compound & system & method & remark & result \\
\hline
vapor-phase conversion of Ru(CH2CHCHCH2)(CO)2 into RuH(CH2CHCHCH2)(CH3)(CO)2 via CH4 oxidative addition & - & PW6B95-D3(BJ)//ωB97X-D3(BJ) & the same calculation in ωB97M-V missed its lab check on transition metals' reaction enthalpies; a species has a lower, rearranged form; the path may end in a higher isomer of the product & enthalpy change of the reaction at 298 K 47.7 kJ/mol \\
rock salt ZnO with S on 2.08% of the anion sites & Zn48O47S cell at its equilibrium lattice parameters & DFT (PBEsol) & not checked against measurements & lattice parameter a 4.283 Å \\